- 4-fold coordinated vacancy with a neighboring La atom in HfO₂ at a relative chemical potential Δμ(O) of −3 eV: r2SCAN (Freysoldt) (remark: Fermi level 2 eV below the conduction edge) formation energy 3.98 eV